r2SCAN+rVV10 gives CuNiAl₃ in Cmcm, No. 63 (remark: doubtful: it includes the strain energy of another functional's geometry) a ΔE_mix vs. I4/mmm Ni₂Al₃ and I4/mmm Cu₂Al₃ of 26.24 meV/atom.